First-principles data

## SnAsSe (Pnna)
DFT (LDA) results
remark: doubtful
electron band mass: 0.35 m0

## CdHgZn2Te4 (Pm), -2.4% biaxial strain in the (001) plane
DFT-HSE06 results
electron band mass: 0.10 m0

## C16H4F6P2Se2 (P-1)
rVV10 results
electron band mass: 3.72 m0

## CTe2 (Pbcn)
SCAN+rVV10 results
remark: doubtful
electron band mass: 0.71 m0

## CaInAlSe4 (I-4), +2% biaxial strain in the (100) plane
DFT-PBEsol results
electron band mass: 0.26 m0

## TlHBr2 (I4/mcm), +3% shear deformation between [110] and [001]
DFT-r2SCAN results
electron band mass: 0.32 m0

## Li2PbSnS2Se2 (P-42m), P2 order with 67% unlike pairs
HLE16 results
electron band mass: 1.21 m0

## Al4B3Sb7 (Imm2)
WC results
remark: doubtful
electron band mass: 0.19 m0

## CrP2 (P63/mmc)
MS2 results
electron band mass: 0.73 m0

## BaTeWO6 (P3)
DFT-PBEsol results
remark: doubtful: two programs disagree under PBEsol
electron band mass: 5.44 m0

## C12H4F4Cl2Se2 (P-1)
rVV10 results
remark: doubtful: the cell isn't fully relaxed
electron band mass: 6.77 m0

## C10H7I2NO3S (P-1)
r²SCAN+D3(BJ) results
electron band mass: 7.69 m0

## zinc blende BeS, -1.5% equibiaxial strain in (111)
optPBE-vdW results
electron band mass: 0.38 m0

## SrTa2V2O11 (Cm)
DFT-r2SCAN results
electron band mass: 1.04 m0

## Ag6TaNbS8 (P-4m2)
DFT-PBEsol results
remark: doubtful
electron band mass: 0.52 m0

## CuAl2AsSe2 (I-4m2)
DFT-HSE06 results
electron band mass: 0.21 m0

## NbSeSH (R3m), -4.5% uniaxial strain along [11-20]
AM05 results
remark: doubtful
electron band mass: 0.65 m0

## Li2GeBr4 (I4/mmm)
r²SCAN+rVV10 results
electron band mass: 0.17 m0

## Ag3AsO3 (R3c), +1.5% equibiaxial strain in (0001)
DFT (LDA) results
electron band mass: 1.25 m0

## CH3N3O2Se (P-1), on the lattice of CH3N3O2S
DFT (LDA) results
electron band mass: 3.93 m0

## fergusonite LaNbO4 (C2/c), +2.25% shear deformation between [100] and [010]
r²SCAN+D3(BJ)-ATM+SOC results
electron band mass: 1.29 m0

## cubic SrSnO3 (Pm-3m), ε_biax = +3% in the (111) plane, all other strains zero
GLLB-SC results
electron band mass: 0.23 m0

## Zn4SSe3 (Amm2)
LMBJ results
electron band mass: 0.22 m0

## C4H10N4Te2 (P-1), pressurized to 4 GPa
rVV10 results
electron band mass: 2.12 m0

## alpha′-Ga2S3 (Cc)
GLLB-SC results
electron band mass: 0.30 m0

## Cs2Te5 (C2/m)
DFT (LDA) results
electron band mass: 0.29 m0

## beta-GaS (P63/mmc), +0.75% uniaxial strain along [11-20]
rev-vdW-DF2 results
electron band mass: 0.18 m0

## hexagonal diamond Si, +2.25% shear deformation between [11-20] and [0001]
DFT-PBEsol results
remark: doubtful: the gap is so narrow that the bands may be inverted
electron band mass: 0.27 m0
experiment: unstrained Si (phase not stated): electron mass 0.19 m_e (light electrons (smaller of two masses))

## Hf5SnN8 (F-43m)
MVS results
electron band mass: 0.43 m0

## Mg2PbCl6 (P-31m), +3% equibiaxial strain in (0001)
DFT (LDA) results
remark: doubtful
electron band mass: 0.75 m0

## Sr2HgPBi (P21/m)
HISS results
electron band mass: 0.06 m0

## NaHgN3O6 (R3)
BEEF-vdW results
electron band mass: 0.37 m0